Calculated properties

HSE06 run on NiZnC6N6 [Fm-3m] finished: calculated bandgap energy = 5.1 eV
TM run on Nb10Pb7 [P-31m] finished: V/N = 21 A^3/atom
HSE06 run on Ir3FeHf2 [No. 65], +1.5% uniaxial strain along [001] finished: calculated bandgap energy = 0.0 eV
r2SCAN run on CuHg5Ag [No. 107] finished: heat of formation = 0.1 eV per atom